DFT results

According to PBEsol + transition-state theory with r²SCAN vibrations, V_Mo at the Mo/Si-terminated C11b MoSi₂(103) surface (ideal truncation of the bulk crystal) (remark: the same calculation in r2SCAN missed its lab check on pure metals' adatoms; uses lower magnetic states in which it wasn't relaxed; this ideal face wouldn't be stable in equilibrium) has a decimal logarithm of the defect diffusivity in cm²/s for surface migration along [010] at 300 °C of -24.0.
At the RPBE + transition-state theory with r²SCAN vibrations level, the Si adatom on Pd-terminated Fe2P-type Pd2Si(11-20) (ideal cut, lowest-energy termination) (remark: the same calculation in r2SCAN missed its lab check on pure metals' adatoms; the vibrations may not be converged with the k-points; a lower path may exist; no saddle was resolved above the path's highest minimum; the saddle point is unconfirmed; this ideal face wouldn't be stable in equilibrium; the crystal distorts easily, so it may depend on the cell; may be far off, as the crystal is nearly unstable; an unusually large prefactor, for which the harmonic approximation is untested) shows a decimal logarithm of the defect diffusivity in cm²/s for surface migration along [001] at 300 °C of -6.6, a common logarithm of the surface mass-transport product δD (cm³/s) for diffusion along [001] in stoichiometric material at 100 °C of -27.9, a common logarithm of the surface mass-transport product δD (cm³/s) for diffusion along [001] in stoichiometric material at 300 °C of -22.7 and a common logarithm of the surface mass-transport product δD (cm³/s) for diffusion along [001] in stoichiometric material at 400 °C of -21.3.
According to r²SCAN + transition-state theory with r²SCAN vibrations, the Ir vacancy (VIr) in IrSi (Pnma, #62) (remark: this method missed its lab check on diffusion in compounds; the perfect crystal would probably distort at 0 K; a lower path may exist; the crystal distorts easily, so it may depend on the cell; an unusually small prefactor, for which the harmonic approximation is untested) has a log₁₀ of the defect's own diffusivity parallel to c (cm²/s, not multiplied by defect concentration) at 300 °C of -30.0.
At the PBEsol + transition-state theory with r²SCAN vibrations level, the La adatom on the Si-terminated LaSi₂(101) surface (ThSi₂ structure) (most stable rearrangement of the surface atoms found with 1×1 periodicity) (remark: the same calculation in r2SCAN missed its lab check on pure metals' adatoms; its lowest form is La on Si's site plus Si adatom; a lower path may exist; this form of the face wouldn't be stable in equilibrium) shows a log10 of the defect diffusivity perpendicular to [010] in cm²/s at 300 °C of -11.2, a log10 of the surface mass-transport diffusivity δD (cm³/s) at 100 °C across [010], stoichiometric crystal of -43.8, a log10 of the surface mass-transport diffusivity δD (cm³/s) at 300 °C across [010], stoichiometric crystal of -31.7 and a log10 of the surface mass-transport diffusivity δD (cm³/s) at 400 °C across [010], stoichiometric crystal of -28.3.
According to RPBE + transition-state theory with r²SCAN vibrations, the Mo adatom on Al/Mo-terminated A15 Mo3Al(100) (ideal surface with the energetically preferred termination) (remark: the same calculation in r2SCAN missed its lab check on pure metals' adatoms; a lower path may exist; this ideal face wouldn't be stable in equilibrium) has a log₁₀ D_defect (cm²/s, 300 °C, slower of two orthogonal surface axes) of -20.4, a log10 of the surface mass-transport diffusivity δD (cm³/s) at 100 °C along the slower of two perpendicular surface axes of the stoichiometric crystal of -46.4, a log10 of the surface mass-transport diffusivity δD (cm³/s) at 300 °C along the slower of two perpendicular surface axes of the stoichiometric crystal of -33.8 and a log10 of the surface mass-transport diffusivity δD (cm³/s) at 400 °C along the slower of two perpendicular surface axes of the stoichiometric crystal of -30.3.